Calculated properties

## Cu3TaNbO8 (space group P1, triclinic)
HSE06 results
remark: not the ground state
enthalpy of formation: -1.86 eV per atom

## MgZr2 (space group C2/m)
r2SCAN+SOC results
remark: doubtful: it includes the strain energy of another functional's geometry
enthalpy of formation: 0.03 eV per atom

## CaY2Ru (space group P4/mmm, tetragonal)
OFR2 results
remark: doubtful: it includes the strain energy of another functional's geometry
enthalpy of formation: -0.19 eV per atom

## YNbN2O (space group Pmc21, orthorhombic)
MACE-MPA-0 (machine-learned potential) results
enthalpy of formation: -1.86 eV per atom

## SrLaPd2As2 (space group Imm2)
r2SCAN+SOC results
remark: doubtful: it includes the strain energy of another functional's geometry
enthalpy of formation: -1.26 eV per atom

## BaMg2P2O8 (space group P-3, trigonal)
SevenNet-0 (machine-learned potential) results
enthalpy of formation: -2.77 eV per atom

## MnAg3Se4 (space group I-42m, tetragonal)
AM05 results
remark: doubtful: it includes the strain energy of another functional's geometry
enthalpy of formation: 0.00 eV per atom

## Sn2TeSe6 (space group C2/m, monoclinic)
PET-OMat-S+D3(BJ) (machine-learned potential) results
enthalpy of formation: -0.27 eV per atom